Mn at the Σ11 (113)[1-10] STGB of Ir (fcc), solute coverage 1.17 atoms/nm²
functional: r2SCAN
remark: this method missed its lab check
segregation energy from its most stable site in bulk Ir (negative if bound) (most stable site): -0.11 eV